First-principles data

PBEsol run on La2NiAl4Ge2 (I4/mmm), (101) surface, 12.4 Å film finished: work function = 3.53 eV
HSE06 run on ThCr2Si2-type Ir2GdSi2 (100), film thickness 4.0 Å (remark: not the ground state) finished: work function = 4.49 eV
PBEsol run on NiCo2Ru2Si10 (100) (C2/m), film thickness 9.1 Å finished: work function = 4.46 eV
MGGAC run on Zr2Ti2CN3 (R3m), (11-20) surface, 7.8 Å film finished: work function = 2.83 eV
PBEsol run on ScGdSi (100) (I4/mmm), film thickness 4.2 Å finished: work function = 3.06 eV
r2SCAN run on RhCo4Al5 (P4/mmm), (101) surface, 11.2 Å film finished: work function = 4.07 eV
HSE06 run on WSi (P4/nmm), (001) surface, 11.2 Å film finished: work function = 4.22 eV
LDA run on Cu2NiMo (110) (P4mm), film thickness 5.5 Å finished: work function = 4.76 eV